Computed values

r2SCAN+rVV10 run on Cs4Fe2S5 in P-1 finished: m* of holes at 2° from the a-axis = 7.3 m_0
DFT (r2SCAN) run on monoclinic Ru2Ca2Si2B in No. 12 finished: nearest-neighbour bond length d(Ru–B) = 1.93 Å, nearest-neighbour bond length d(Ru–Si) = 2.38 Å, nearest-neighbour bond length d(Ca–B) = 2.76 Å
DFT (r2SCAN) run on orthorhombic MoTaTi in No. 63 finished: K_0 = 183 GPa
DFT (r2SCAN) run on CaY2ScSe4 in P2/m finished: second-order elastic constant C46 = 24.1 GPa
DFT (r2SCAN) run on orthorhombic SnAl2Ce2 in No. 63 finished: formation energy per atom = -0.6 eV atom⁻¹
DFT (r2SCAN) run on tetragonal Sn3ZnAg12 in No. 123 finished: average Bader charge of Ag = -0.09 e, average Bader charge of Zn = 0.33 e, average Bader charge of Sn = 0.26 e
DFT (r2SCAN) run on monoclinic Zn5Pd2Ba5 in No. 12 finished: average Bader charge of Ba = 1.12 e, average Bader charge of Pd = -1.13 e, average Bader charge of Zn = -0.67 e
DFT (r2SCAN) run on tetragonal In4Ag3PdSr2 in No. 115 finished: average atomic basin volume of strontium from Bader analysis = 21.1 Å³, average atomic basin volume of palladium from Bader analysis = 25.5 Å³, average atomic basin volume of silver from Bader analysis = 26.5 Å³, average atomic basin volume of indium from Bader analysis = 25.8 Å³
r2SCAN+rVV10 run on monoclinic C10H16N6NiO6 in No. 14 finished: average Bader charge of Ni = 1.27 e, average Bader charge of C = 0.76 e, average Bader charge of O = -0.98 e, average Bader charge of N = -1.00 e, average Bader charge of H = 0.18 e
r2SCAN shifted to the HSE06 gap with spin–orbit coupling run on monoclinic Ga2PbI2Br2 in No. 12 finished: theoretical optical absorption onset relative to E_g = 0.06 eV, direct-transition absorption onset at α = 10 × 10⁴ cm⁻¹ = 2.68 eV, absorption coefficient at 589 nm from direct transitions = 0.00 per μm, ideal solar cell efficiency for a 0.5 μm thick absorber with direct absorption only = 12.1 %
r2SCAN+U shifted to the HSE06 gap run on monoclinic UIn2CdCl8 in No. 10 finished: 589 nm refractive index along an indicatrix axis inclined at 40° to a = 1.89, n_b(589 nm) = 1.95, refractive index n for 589 nm light polarised at 43° to the c axis = 2.00
DFT (r2SCAN) run on Zr2NiOsBi2 in I-42d finished: 4d-projected electron count per Zr site in the occupied bands = 3.1, DOS-weighted average of E − E_VBM over occupied Zr 4d states = -2.02 eV, 3d-projected electron count per Ni site in the occupied bands = 8.9, DOS-weighted average of E − E_VBM over occupied Ni 3d states = -2.04 eV, 5d-projected electron count per Os site in the occupied bands = 7.3, DOS-weighted average of E − E_VBM over occupied Os 5d states = -1.98 eV